First-principles data

| Crystal | Case | Theory | Remark | Result |
|---|---|---|---|---|
| In-Ga-Zn oxide (amorphous, 2:1:1 metal atomic ratio) | In atom (neighbours O at 2.06, 2.08, 2.12, 2.12 and 2.39 Å; nearest metal In at 3.10 Å; 2.15 Å from the defect) at an O vacancy (charge +2; the missing O was bonded to 3 In and 1 Ga; nearest metals In at 2.2 Å, In at 2.3 Å, Ga at 2.4 Å, In at 2.5 Å and In at 3.3 Å) | LAK on r²SCAN geometries | such values missed their lab check, which had only other elements; a learned potential made the glass; the sign means little, as η is near 1 | quadrupole coupling C_Q of ¹¹⁵In 204 MHz; field-gradient asymmetry η 0.97 |
| amorphous oxide of In and Ga in the atomic ratio 2:1 | In atom (bonded to 6 O; 3.78 Å from the defect) at an O vacancy (charge 0; the missing O was bonded to 1 In and 2 Ga; nearest metals Ga at 1.7 Å, Ga at 2.0 Å, In at 2.4 Å, In at 2.9 Å and Ga at 3.7 Å) | r2SCAN meta-GGA | such values missed their lab check, which had only other elements; a learned potential made the glass; it may ionize in a larger cell | quadrupole coupling C_Q of ¹¹⁵In 219 MHz; field-gradient asymmetry η 0.82 |
| In-Ga-Zn oxide (amorphous, 2:1:3 metal atomic ratio) | In atom (bonded to 6 O; 3.24 Å from the defect) at interstitial H (charge +1; as a hydroxyl; nearest metals Zn at 2.5 Å, Zn at 2.5 Å, Zn at 2.6 Å, In at 2.7 Å and In at 3.2 Å) | r2SCAN meta-GGA | such values missed their lab check, which had only other elements; a learned potential made the glass; includes a lasting rearrangement of the glass | quadrupole coupling C_Q of ¹¹⁵In 195 MHz; field-gradient asymmetry η 0.28 |
| amorphous In-Ga-Zn oxide (In:Ga:Zn = 1:3:6) | In atom (neighbours O at 2.10, 2.11, 2.15 and 2.19 Å; H at 1.90 Å; nearest metal Zn at 3.22 Å; 1.9 Å from the defect) at an O vacancy holding two H (charge +2; as one H on metal and a hydroxyl; the missing O was bonded to 3 In and 1 Zn; nearest metals In at 2.2 Å, In at 2.4 Å, Zn at 2.5 Å, In at 3.1 Å and In at 3.2 Å) | HSE06 on r²SCAN geometries | such values missed their lab check, which had only other elements; a learned potential made the glass; the sign means little, as η is near 1 | quadrupole coupling C_Q of ¹¹⁵In -172 MHz; field-gradient asymmetry η 0.85 |
| In-Ga-Zn oxide (amorphous, 4:1:1 metal atomic ratio) | In atom (bonded to 5 O; 3.42 Å from the defect) at interstitial H (charge +1; as a hydroxyl; nearest metals Ga at 2.3 Å, Ga at 2.6 Å, In at 2.7 Å, Zn at 3.2 Å and In at 3.2 Å) | LAK on r²SCAN geometries | such values missed their lab check, which had only other elements; a learned potential made the glass | quadrupole coupling C_Q of ¹¹⁵In 271 MHz |
| amorphous oxide of In and Zn in the atomic ratio 2:1 | In atom (bonded to 6 O at 2.12 to 2.37 Å), defect-free, quenched sample 4 | LAK on r²SCAN geometries | such values missed their lab check, which had only other elements; a learned potential made the glass | quadrupole coupling C_Q of ¹¹⁵In 227 MHz |
| amorphous In-Zn oxide (In:Zn = 1:1) | In atom (bonded to 6 O; 3.88 Å from the defect) at an O vacancy with one H 4.1 Å away (charge -1; as H on metal; the missing O was bonded to 2 In and 2 Zn; the metals nearest to the vacant site are Zn at 1.6 Å, In at 1.8 Å, In at 2.5 Å, In at 3.1 Å and Zn at 3.3 Å) | HSE06 on r²SCAN geometries | such values missed their lab check, which had only other elements; a learned potential made the glass; metals trap two of the electrons, and in HSE06 such forms are almost never as stable as charge +1 | quadrupole coupling C_Q of ¹¹⁵In 166 MHz |
| In-Ga-Zn oxide (amorphous, 3:2:1 metal atomic ratio) | In atom (bonded to 5 O and 1 H; to 6 O without the defect; 2.16 Å from the defect) at an O vacancy holding one H (charge +1; as H on metal; the missing O was bonded to 2 In and 1 Ga; nearest metals Ga at 1.8 Å, In at 2.2 Å, In at 2.3 Å, In at 3.6 Å and Ga at 3.7 Å) | r2SCAN meta-GGA | such values missed their lab check, which had only other elements; a learned potential made the glass | quadrupole coupling C_Q of ¹¹⁵In -229 MHz; field-gradient asymmetry η 0.30 |
| amorphous InGaZnO4 (cooled at 3 K/ps) | In atom (neighbours O at 2.04, 2.07, 2.10, 2.24, 2.30 and 2.62 Å; nearest metal Ga at 2.95 Å; 3.1 Å from the defect) at interstitial H (charge +1; as a hydroxyl; nearest metals Ga at 2.5 Å, In at 2.7 Å, Ga at 2.9 Å, In at 3.1 Å and Zn at 3.1 Å) | LAK on r²SCAN geometries | such values missed their lab check, which had only other elements; a learned potential made the glass | quadrupole coupling C_Q of ¹¹⁵In 296 MHz; field-gradient asymmetry η 0.71 |
| amorphous In-Ga oxide (In:Ga = 1:1) | In atom (bonded to 5 O at 2.04 to 2.26 Å) (the lower in coupling of 2 such), defect-free, quenched sample 6 | r²SCAN with semicore states | such values missed their lab check, which had only other elements; a learned potential made the glass | quadrupole coupling C_Q of ¹¹⁵In -199 MHz |
| amorphous oxide of In and Zn in the atomic ratio 1:2 | In atom (bonded to 5 O at 2.04 to 2.47 Å), defect-free, quenched sample 4 | LAK on r²SCAN geometries | such values missed their lab check, which had only other elements; a learned potential made the glass | quadrupole coupling C_Q of ¹¹⁵In 187 MHz |
| In-Ga-Zn oxide (amorphous, 10:1:1 metal atomic ratio) | In atom (bonded to 5 O; 3.91 Å from the defect) at an O vacancy (charge +2; the missing O was bonded to 4 In; nearest metals In at 2.1 Å, In at 2.2 Å, In at 2.5 Å, In at 2.7 Å and In at 3.0 Å) | LAK on r²SCAN geometries | such values missed their lab check, which had only other elements; a learned potential made the glass; includes a lasting rearrangement of the glass | quadrupole coupling C_Q of ¹¹⁵In -189 MHz |
| amorphous oxide of In and Zn in the atomic ratio 5:1 | In atom (bonded to 5 O and 1 H; to 5 O without the defect; 2.04 Å from the defect) at interstitial H (charge -1; as H on metal; nearest metals In at 1.9 Å, In at 2.0 Å, In at 2.8 Å, Zn at 3.0 Å and In at 3.2 Å) | LAK on r²SCAN geometries | such values missed their lab check, which had only other elements; a learned potential made the glass; usually not the lowest form at this charge; includes a lasting rearrangement of the glass | quadrupole coupling C_Q of ¹¹⁵In 156 MHz |
| amorphous oxide of In and Ga in the atomic ratio 1:2 | In atom (bonded to 6 O; 3.47 Å from the defect) at an O vacancy holding one H (charge -1; as H on metal; the missing O was bonded to 1 In and 3 Ga; nearest metals Ga at 1.4 Å, Ga at 2.0 Å, Ga at 2.3 Å, In at 3.1 Å and Ga at 3.3 Å) | r2SCAN meta-GGA | such values missed their lab check, which had only other elements; a learned potential made the glass; metals trap two of the electrons, and in HSE06 such forms are almost never as stable as charge +1 | quadrupole coupling C_Q of ¹¹⁵In -213 MHz; field-gradient asymmetry η 0.22 |
| In-Ga-Zn oxide (amorphous, 2:1:2 metal atomic ratio) | In atom (bonded to 5 O; 2.73 Å from the defect) at interstitial H (charge +1; as a hydroxyl; nearest metals Zn at 2.5 Å, Ga at 2.5 Å, Zn at 2.5 Å, In at 2.7 Å and In at 2.7 Å) | HSE06 on r²SCAN geometries | such values missed their lab check, which had only other elements; a learned potential made the glass; includes a lasting rearrangement of the glass | quadrupole coupling C_Q of ¹¹⁵In 153 MHz |
| In-Ga-Zn oxide (amorphous, 5:1:6 metal atomic ratio) | In atom (bonded to 6 O; to 5 O without the defect; 2.73 Å from the defect) at interstitial H (charge +1; as a hydroxyl; nearest metals Zn at 2.4 Å, Ga at 2.5 Å, In at 2.7 Å, In at 2.7 Å and In at 3.0 Å) | HSE06 on r²SCAN geometries | such values missed their lab check, which had only other elements; a learned potential made the glass; includes a lasting rearrangement of the glass | quadrupole coupling C_Q of ¹¹⁵In -108 MHz |
| amorphous In-Ga oxide (In:Ga = 3:1) | In atom (neighbours O at 2.09, 2.16, 2.18, 2.21 and 2.29 Å; H at 1.92 Å; nearest metal In at 3.15 Å; 1.92 Å from the defect) at an O vacancy holding two H (charge +2; as one H on metal and a hydroxyl; the missing O was bonded to 3 In and 1 Ga; nearest metals In at 2.1 Å, Ga at 2.2 Å, In at 2.2 Å, In at 2.5 Å and In at 3.4 Å) | r2SCAN meta-GGA | such values missed their lab check, which had only other elements; a learned potential made the glass | quadrupole coupling C_Q of ¹¹⁵In 131 MHz; field-gradient asymmetry η 0.56 |
| In-Ga-Zn oxide (amorphous, 2:3:1 metal atomic ratio) | In atom (bonded to 4 O; to 5 O without the defect; 2.71 Å from the defect) at an O vacancy (charge +2; the missing O was bonded to 2 In and 2 Ga; nearest metals Ga at 2.1 Å, In at 2.3 Å, Ga at 2.4 Å, In at 2.7 Å and Ga at 3.3 Å) | LAK on r²SCAN geometries | such values missed their lab check, which had only other elements; a learned potential made the glass | quadrupole coupling C_Q of ¹¹⁵In 225 MHz |
| amorphous In-Ga-Zn oxide (In:Ga:Zn = 1:4:1) | In atom (bonded to 6 O; 3.27 Å from the defect) at an O vacancy holding two H (charge +2; as one H on metal and a hydroxyl; the missing O was bonded to 1 In, 1 Ga and 2 Zn; nearest metals Zn at 1.9 Å, Zn at 2.0 Å, Ga at 2.2 Å, In at 2.4 Å and Ga at 3.5 Å) | HSE06 on r²SCAN geometries | such values missed their lab check, which had only other elements; a learned potential made the glass; the structure isn't a minimum in HSE06; the sign means little, as η is near 1 | quadrupole coupling C_Q of ¹¹⁵In 250 MHz |
| amorphous oxide of In and Zn in the atomic ratio 1:3 | In atom (bonded to 6 O; 3.18 Å from the defect) at an O vacancy with one H 3.9 Å away (charge -1; as H on metal; the missing O was bonded to 1 In and 3 Zn; the metals nearest to the vacant site are Zn at 1.5 Å, Zn at 1.7 Å, Zn at 1.8 Å, Zn at 2.6 Å and Zn at 2.9 Å) | r2SCAN meta-GGA | such values missed their lab check, which had only other elements; a learned potential made the glass; metals trap two of the electrons, and in HSE06 such forms are almost never as stable as charge +1 | quadrupole coupling C_Q of ¹¹⁵In -119 MHz; field-gradient asymmetry η 0.77 |
| amorphous oxide of In and Ga in the atomic ratio 1:5 | In atom (bonded to 6 O; to 5 O without the defect; 3.61 Å from the defect) at an O vacancy holding one H (charge -1; as H on metal; the missing O was bonded to 3 Ga; nearest metals Ga at 1.6 Å, Ga at 1.8 Å, Ga at 2.5 Å, Ga at 3.4 Å and Ga at 3.6 Å) | r2SCAN meta-GGA | such values missed their lab check, which had only other elements; a learned potential made the glass; metals trap two of the electrons, and in HSE06 such forms are almost never as stable as charge +1 | quadrupole coupling C_Q of ¹¹⁵In 191 MHz; field-gradient asymmetry η 0.48 |
| In-Ga-Zn oxide (amorphous, 5:1:3 metal atomic ratio) | In atom (bonded to 5 O; 2.18 Å from the defect) at an O vacancy holding one H (charge -1; as H on metal; the missing O was bonded to 4 In; nearest metals In at 1.7 Å, In at 1.8 Å, In at 2.2 Å, In at 2.4 Å and Zn at 3.2 Å) | r2SCAN meta-GGA | such values missed their lab check, which had only other elements; a learned potential made the glass; it may ionize in a larger cell; metals trap two of the electrons, and in HSE06 such forms are almost never as stable as charge +1 | quadrupole coupling C_Q of ¹¹⁵In 193 MHz; field-gradient asymmetry η 0.07 |
| amorphous In-Ga-Zn oxide (In:Ga:Zn = 1:3:2) | In atom (bonded to 6 O at 2.09 to 2.47 Å), defect-free, quenched sample 6 | LAK on r²SCAN geometries | such values missed their lab check, which had only other elements; a learned potential made the glass | quadrupole coupling C_Q of ¹¹⁵In 251 MHz |
| amorphous oxide of In and Zn in the atomic ratio 1:5 | In atom (bonded to 5 O at 2.07 to 2.26 Å), defect-free, quenched sample 6 | r²SCAN with semicore states | such values missed their lab check, which had only other elements; a learned potential made the glass | quadrupole coupling C_Q of ¹¹⁵In -169 MHz |
| In-Ga-Zn oxide (amorphous, 3:1:1 metal atomic ratio) | In atom (bonded to 5 O and 1 H; to 5 O without the defect; 2.08 Å from the defect) at an O vacancy holding two H (charge 0; as two H on metals; the missing O was bonded to 3 In and 1 Zn; nearest metals In at 2.1 Å, In at 2.1 Å, Zn at 2.3 Å, In at 2.5 Å and Zn at 2.9 Å) | LAK on r²SCAN geometries | such values missed their lab check, which had only other elements; a learned potential made the glass | quadrupole coupling C_Q of ¹¹⁵In -196 MHz |